Computed values

[transition-state theory on r²SCAN+rVV10] a-SiO2 with a surface OH coverage of 4.1 per nm², reaction O-H* + HfI4 → O-HfI3* + HI at a full inhibitor layer of (dimethylamino)trimethylsilane (bound by SiMe3(NMe2) + H* → SiC3H9* + C2H7N; 2.8 per nm²), less one molecule per cell,, 1.45 nm² cell, gas at 10 Pa (remark: not checked against measurements; one patch of a glass that a learned potential made; the slab has a lower form; with estimated vibrations): log10(net TOF / s⁻¹) at 150 °C, without competing reactions = -0.3, log10(net TOF / s⁻¹) at 250 °C, without competing reactions = -0.5, log10(net TOF / s⁻¹) at 350 °C, without competing reactions = -0.6